With the RPA on formation and cohesion (on r2SCAN's orbitals), we obtain for rhombohedral Sc$_3$N [R-3m] a formation energy by the RPA of -0.99 eV per atom and a cohesive energy by the RPA of 5.14 eV per atom. Calculations on gamma-CuI with hybrid DFT (HSE06) yield a calculated band gap of 2.68 eV. Experiment gives CuI (F-43m) a band gap of 2.95 eV (298 K).